DFT-PBEsol run on Sr6Sb3O2, thin (101)-oriented layer, approximately 15 Å thick, indexed in the unit cell of the ordered structure finished: calculated band gap = 0.00 eV
DFT-HSE06 run on (110) tetragonal In2AsBi surface (I-42d), 4.6 Å slab finished: calculated band gap = 1.68 eV
DFT-HSE06 run on NbPtCu, thin (11-20)-oriented layer, around 9 angstroms thick, outermost copper swapped out for lithium finished: calculated band gap = 0.00 eV
DFT-HSE06 run on (11-20) hexagonal CaHg2 surface (P6/mmm), 7.3 Å slab finished: calculated band gap = 0.00 eV
DFT-HSE06 run on triclinic Cu2Ga4S6IBr (P1) finished: calculated band gap = 2.18 eV
r²SCAN+D3(BJ)-ATM run on (100) tetragonal ZrIr2In surface (I4/mmm), 4.3 Å slab finished: calculated band gap = 0.00 eV
HISS run on orthorhombic Hf6MnZn5 (Immm) finished: calculated band gap = 0.00 eV
DFT-r2SCAN run on ZrFeNi3Pd (R3m) finished: calculated band gap = 0.00 eV
DFT-HSE06 run on HgSb2, thin (110)-oriented layer, around 10 angstroms thick, outermost antimony swapped out for phosphorus finished: calculated band gap = 0.00 eV
WC run on Mg3Ni2PdGa3 (P-6) finished: calculated band gap = 0.00 eV
DFT-r2SCAN run on tetragonal Cs2RhF4Cl2 (I4/mmm) finished: calculated band gap = 0.49 eV
HISS run on orthorhombic Ba2MgP2 (Cmc2_1) finished: calculated band gap = 1.84 eV
r²SCAN+rVV10 run on hexagonal ScSe (P-6m2) finished: calculated band gap = 0.00 eV
DFT-HSE06 run on AgCu3 (Imma) finished: calculated band gap = 0.00 eV
HISS run on La6ZnBi2 (P-62m) finished: calculated band gap = 0.00 eV
HISS+SOC run on (110) monoclinic Cs2Zn2STe2 surface (C2/m), 12.4 Å slab finished: calculated band gap = 3.10 eV
DFT-HSE06 run on (110) tetragonal Ti2NbIn surface (P4/mmm), 9.4 Å slab finished: calculated band gap = 0.00 eV
DFT-r2SCAN run on (001) monoclinic CsAuSe2S surface (C2/c), 14.1 Å slab finished: calculated band gap = 1.90 eV
DFT-HSE06 run on (010) monoclinic SrCF surface (C2/m), 6.1 Å slab finished: calculated band gap = 4.32 eV
DFT-r2SCAN run on (10-10) hexagonal SrPdIn surface (P-62m), 13.0 Å slab finished: calculated band gap = 0.00 eV
DFT-HSE06 run on (001) monoclinic Zr4N5 surface (C2/m), 6.8 Å slab finished: calculated band gap = 0.00 eV
DFT (LDA) run on (100) monoclinic SrTcO3 surface (C2/m), 18.2 Å slab finished: calculated band gap = 0.24 eV
TM run on (100) orthorhombic FrCuO2 surface (Cmcm), 13.7 Å slab finished: calculated band gap = 0.90 eV
DFT-PBEsol run on triclinic Sn2SiGe3Se12 (P1) finished: calculated band gap = 1.07 eV